DFT results

VO2F (Cc), (010) surface by r2SCAN => surface energy 0.26 J m⁻²
Ta5Nb2 (P6/mmm), (11-20) surface by r2SCAN => surface energy 2.56 J m⁻²
MgZrOsSn (F-43m), (100) surface by r2SCAN => surface energy 1.39 J m⁻²
AgZn2InTe4 (I-42m), (001) surface by r2SCAN+rVV10 => surface energy 0.47 J m⁻²
Ge2Te3 (R-3m), (0001) surface by PBEsol => surface energy 0.13 J m⁻²
NaZnSnSb (P212121), (031) surface by r2SCAN (remark: perhaps lowered by a distortion) => surface energy 0.47 J m⁻²
VMn2Co3Ge3 (Amm2), (102) surface by r2SCAN => surface energy 1.63 J m⁻²
CaGa2O4 (Pnma), (112) surface by PBEsol => surface energy 1.12 J m⁻²